Simulation summary

compound & system & theory & shortest Sr–N interatomic distance [angstrom] & sheet deformation energy [eV] \\
\hline
Sr adatom on freestanding h-BN monolayer with one B vacancy and 3 O substituents on its rim & at the transition state for passing through & r2SCAN+rVV10 & 2.67 & 8.82 \\